Calculated properties

MoSTe in Cm, sheet, 2 layers; HSE06@PBE; electron affinity (EA) 3.65 eV
GaCl$_2$(001) surface in Pnna, 4.7-Å-thick slab; DFT (PBE); electron affinity (EA) 2.72 eV